At the PBEsol on HSE06 geometries level, C on Si's site next to interstitial Cu in alpha-quartz SiO2 in P3221 (charge +2, spin 1/2, about C1 symmetry, nucleus: Si with 4 O at 1.59 to 1.68 Å and 1 Cu at 2.61 Å, 2.61 Å from the atom with the most spin) (remark: the isotropic part lacks core polarization) shows an isotropic ²⁹Si hyperfine coupling a of 10.8 MHz and an axial ²⁹Si hyperfine coupling b (A∥ = a + 2b) of -0.68 MHz.
According to PBE0-D3(BJ) on r2SCAN+rVV10 geometries, the reaction Si-CH3 + H2 → Si-H + CH4 of one molecule with one Si-CH3 bond in amorphous hydrogenated silicon carbide (a-SiC:H) containing 42 at.% hydrogen (Si40C44H60 model) (lowest obtained in a survey of bonds of the same type) (remark: barely checked against measurements; the glass is a bond-switching model; probably about 0.2 eV too low, to judge by coupled cluster on molecules) has a transition-state energy (relative to the free gas and the empty glass) of 2.60 eV.
According to a collision-limit estimate on r2SCAN-D4//PBE0-D3(BJ), the gas-phase reaction ZrCl3(NHtBu) → ZrCl3 + NHtBu (remark: not checked against measurements) has a log10 of an upper bound on the high-pressure rate constant in s⁻¹ (200 °C) of -23.3, a log10 of an upper bound on the high-pressure rate constant in s⁻¹ (300 °C) of -15.8 and a log10 of an upper bound on the high-pressure rate constant in s⁻¹ (400 °C) of -10.5.
At the LAK level, interstitial H in a stack of amorphous SiO2 between Mo(110) electrodes with 1.8 more O per nm² (1.0 Å from the electrode's outer plane at interface 1, 8.9×10¹³ per cm²) (remark: one site in one model; not checked against measurements) shows a formation energy at the electrode's Fermi level (against H2 molecules) of -0.69 eV.